- B1 MgS: r2SCAN+rVV10 r2SCAN phonon thermal conductivity in the a direction at 300 K from Boltzmann transport theory 19.05 W/mK, lattice thermal cond. κ$_{latt}$ ∥ b (T = 300 K, r2SCAN, Boltzmann eq.) 19.05 W/mK, c-axis lattice thermal conductivity at 300 K from the Boltzmann transport equation with r2SCAN 19.05 W/mK, κ-weighted median phonon MFP (r2SCAN, BTE, 300 K) 20.6 nm, direction-averaged phonon thermal conductivity of the isotopically pure crystal at 300 K from the Boltzmann transport equation with r2SCAN 20.18 W/mK, four-phonon contribution to the total scattering rate of heat-carrying phonons at 300 K (BTE, r2SCAN) 20.3 %